Calculated properties

r²SCAN+D3(BJ) gives SiSSe in C2/m (P = 3 GPa) a mean atomic volume of 23 Å³ per atom.
PBEsol+D3(BJ) gives boron suboxide (B6O) in R-3m (P = 4 GPa) a computed Eg^dir of 1.927 eV.